According to PBEsol, Nb<sub>3</sub>SnC (Cmcm, no. 63) (biaxially strained by +1% in the (100) plane) has a mean in-plane stress, positive in tension of 1.798 GPa.
At the mBEEF level, HgAsSb (P3m1, no. 156) (+2% biaxial strain in (0001), no Poisson relaxation) shows a mean in-plane stress, positive in tension of 0.760 GPa.
At the MS-B86bl level, Ta2Co2Al (P4/mbm) (+3% biaxial strain in the (001) plane, other dimensions held) shows a mean in-plane stress, positive in tension of 11.67 GPa.
At the r²SCAN level, TiOsFeAl (F-43m, no. 216) (biaxially strained by +1.2% in the (001) plane) shows a mean in-plane stress, positive in tension of 3.559 GPa.
According to PBEsol, In<sub>6</sub>N<sub>4</sub>PAs (P3m1, no. 156) (+2% biaxial strain in (0001), no Poisson relaxation) has a mean in-plane stress, positive in tension of 3.898 GPa.
According to r²SCAN, Y<sub>2</sub>Pt<sub>2</sub>In (P4/mbm, no. 127) (biaxially strained by +1.5% in the (001) plane) has a mean in-plane stress, positive in tension of 2.361 GPa.
At the PBEsol level, Y<sub>3</sub>ZrRh<sub>4</sub> (P4/mmm, no. 123) (biaxially strained by +1% in the (001) plane) shows a mean in-plane stress, positive in tension of 2.006 GPa.
According to PBEsol, Cu2GaAlO4 (P-3m1) (+0.8% biaxial strain in the (0001) plane) (remark: doubtful) has a mean in-plane stress, positive in tension of 2.162 GPa.
At the r²SCAN level, ordered PuAs<sub>0.75</sub>P<sub>0.25</sub> (Pm-3m, no. 221) (biaxially strained by +1.5% in the (001) plane) shows a mean in-plane stress, positive in tension of 2.805 GPa.
According to PBEsol, Rb2K2AuBr2Cl (P2/m) (+3.6% biaxial strain in the (001) plane, other dimensions held) has a mean in-plane stress, positive in tension of 0.971 GPa.
At the r²SCAN level, SnGe<sub>2</sub>SeTe<sub>2</sub> (P-3m1, no. 164) (+3% biaxial strain in (11-20), no Poisson relaxation) shows a mean in-plane stress, positive in tension of 3.285 GPa.
According to r²SCAN, Nb<sub>5</sub>Mn<sub>4</sub>Ru (P4/mmm, no. 123) (+3% biaxial strain in (001), no Poisson relaxation) has a mean in-plane stress, positive in tension of 14.67 GPa.